{"compound": "monoclinic gallium oxide", "system": "Zn substituting for Ga paired with Fe substituting for Ga (Zn_Ga–Fe_Ga), charge +1, spin 3/2, on the Ga site with 4 O at a mean 1.84 Å and the Ga site with 6 O at a mean 2.00 Å, about C1 symmetry, nucleus: Ga with 6 O at 1.91 to 2.16 Å, 3.09 Å from the atom with the most spin", "method": "HSE", "remark": "the ground state is unsure; the sign means little, as η is near 1", "nuclear quadrupole coupling constant (NQCC) of gallium-69 [MHz]": 20.8, "quadrupole asymmetry parameter": 0.96}
{"compound": "wurtzite gallium nitride", "space_group": "#186", "system": "Ga vacancy paired with Zn substituting for Ga (V_Ga–Zn_Ga), charge -1, spin 3/2, about C1 symmetry, nucleus: Ga with 4 N at 1.93 to 1.95 Å, 3.86 Å from the atom with the most spin", "method": "HSE", "nuclear quadrupole coupling constant (NQCC) of gallium-69 [MHz]": 10.8, "quadrupole asymmetry parameter": 0.19, "site spin magnetisation (Voronoi-cell integration) [electrons]": -0.004, "s-orbital spin population in the atom's PAW sphere [electrons]": -0.006, "atomic p spin population ρp (PAW sphere) [electrons]": -0.010, "d-orbital spin population in the atom's PAW sphere [electrons]": 0.009}